HfZrO4 (space group Pc), Pd migration by the interstitial mechanism, an ordered alloy, path: the lowest for long-range travel along one line, charge 0 by r²SCAN (remark: a rival form or path lies close; not checked against measurements) -> migration energy Em at ΔV/V0 = -1.5% (hydrostatic) 1.055 eV, migration energy Em at ΔV/V0 = +1.5% (hydrostatic) 0.888 eV, activation energy for migration under +2% biaxial strain in the (001) plane 0.608 eV, hopping barrier at ε = -1% under uniaxial stress σ ∥ [100] 1.039 eV, hopping barrier at ε = +1% under uniaxial stress σ ∥ [100] 0.894 eV